{"compound": "hafnium tin platinum selenide HfSn₂PtSe₈", "space_group": "Cm", "system": "freestanding sheet, 1 monolayer", "method": "rVV10", "conduction band minimum below the vacuum level [eV]": 5.08}
{"compound": "EuHBr(100) surface", "space_group": "P4/nmm", "system": "6.1 Å thick", "method": "HISS", "conduction band minimum below the vacuum level [eV]": 1.46}
{"compound": "La2PbI2", "space_group": "P-3m1", "system": "sheet, 3 layers", "method": "optB86b-vdW", "conduction band minimum below the vacuum level [eV]": 4.26}
{"compound": "barium magnesium hydride BaMgH₄", "space_group": "Cmcm", "system": "(110) face, 11.8 Å thick", "method": "r²SCAN+SOC", "conduction band minimum below the vacuum level [eV]": 0.80}
{"compound": "YClBr₂", "space_group": "C2/m", "system": "freestanding sheet, 3L", "method": "rVV10", "conduction band minimum below the vacuum level [eV]": 3.76}
{"compound": "Te₂As₂S", "space_group": "R-3m", "system": "freestanding sheet, 2L", "method": "r²SCAN+rVV10", "conduction band minimum below the vacuum level [eV]": 3.95}
{"compound": "Ag₂SnS₂Te(100) surface", "space_group": "Cmc2₁", "system": "6.1 Å thick", "method": "HISS", "conduction band minimum below the vacuum level [eV]": 3.82}
{"compound": "Ag2HgGeS2Te2", "space_group": "Fmm2", "system": "(110) surface, 15.0 Å film", "method": "HSE12", "remark": "doubtful: this k-mesh is coarse for a metal", "conduction band minimum below the vacuum level [eV]": 4.09}
{"compound": "ordered Hf₀.₆Zr₀.₄Se₂", "system": "Hf(Zr)⁰ in a sheet, cell size N_atoms = 30", "method": "HSEsol", "conduction band minimum below the vacuum level [eV]": 5.00}
{"compound": "gold cobalt fluoride AuCoF₆", "system": "Va(F)⁰ (site 2 of 3) in a sheet, cell size N_atoms = 32", "method": "DFT (PBEsol)", "remark": "doubtful", "conduction band minimum below the vacuum level [eV]": 7.32}
{"compound": "ordered Rb₀.₅K₀.₅C(010) surface", "space_group": "Pnma", "system": "14.3 Å thick", "method": "DFT (PBEsol)", "conduction band minimum below the vacuum level [eV]": 0.77}
{"compound": "ordered Sn₀.₅Ge₀.₅Bi₂Te₄", "system": "Sb(Bi) (site 1 of 2) in a sheet, 25% Sb substitution", "method": "r2SCAN meta-GGA", "conduction band minimum below the vacuum level [eV]": 4.20}